compound & case & functional & remark & QTAIM charge of the reacting W atom at the transition state [e] & QTAIM charge of the reacting C atom at the transition state [e] & QTAIM charge of the reacting H atom at the transition state [e] \\
\hline
W (110), bare & reaction Mo(C6H6)2 → C12H11Mo* + H* (by C-H scission) at a full inhibitor layer of aniline (bound by aniline → C6H6N* + ½ H2; 2.7 per nm²), 1.48 nm² cell & r2SCAN+rVV10 & the inhibitors move aside, over an unknown barrier & 0.43 & -0.34 & -0.23 \\